## AgHf$_{3}$ [P4/mmm]
PET-OMat-S (machine-learned potential) results
elastic tensor component C$_{44}$: 73.06 GPa
ν (Hill average): 0.305
aggregate compressional wave velocity V$_{P}$: 3.712 km s⁻¹
shear sound speed (polycrystalline): 1.965 km s⁻¹
Debye temperature from elastic constants: 237.0 K

## AlBN$_{2}$ [Pm], at 10 GPa
r2SCAN+rVV10 results
remark: without LO-TO splitting
maximum zone-center phonon frequency (no LO-TO splitting): 984 cm⁻¹

## Sr2Mg3AsP7 [Cm]
DFT-LDA results
harmonic mean of the directional hole effective masses: 0.582 m_0

## Ge6SSeTe4 [P3m1, No. 156]
r2SCAN+rVV10 results
min. optical phonon freq. at Γ (imag. as negative): 31.98 cm⁻¹

## PdSrSb [P-6m2]
HSE06 hybrid DFT results
calculated energy band gap: 0.00 eV

## BaMgS2 [Pmmn]
PET-MAD-S 1.6 (machine-learned potential) results
average volume per atom: 25.5 Å^3/atom

## Sr2CdO3 [I4/mmm], at 8 GPa
DFT (PBEsol) results
average high-frequency dielectric constant: 4.739
directionally averaged long-wavelength refractive index: 2.177
refractive index difference n$_{e}$ − n$_{o}$: 0.010

## LaAlO3 [P63/mmc]
SevenNet-0 (machine-learned potential) results
E$_{form}$: -3.13 eV per atom
lab value: LaAlO3 (perovskite, R-3c): formation enthalpy -1801.6 kJ/mol (298 K)

## Ru$_{2}$CaAs$_{2}$ [I4/mmm]
WC results
electronic DOS in a window of about ±0.2 eV centered on the Fermi energy: 0.301 states/eV per atom

## Li6S2Se [I4/mmm], +1.5% biaxial strain in the (001) plane
r2SCAN meta-GGA results
strain along the (001) plane normal: -0.664 %

## AlInSi2O7 [C2]
r2SCAN meta-GGA results
E$_{form}$: -2.80 eV per atom

## CdH$_{4}$O$_{2}$Br$_{2}$ [C2/m]
SevenNet-0 (machine-learned potential) results
average volume per atom: 18.1 Å^3/atom